- Mn4TiTaB2 [Amm2, orthorhombic], +2.4% strain applied along the [100] axis: DFT (r2SCAN) (remark: doubtful) volume per atom 12 Å3/atom
- γ-tellurium dioxide, shear strain of +6.75% between the [010] and [100] directions: TM hole effective mass mh* harmonically averaged over directions 3.402 m_e